- PtNi5 (P-3m1), (10-10) surface, 8.9 Å film: PBEsol work function 5.1 eV
- Ti8C2N3 (C2/m), (110) facet, 15.3 Å slab: PBEsol work function 3.4 eV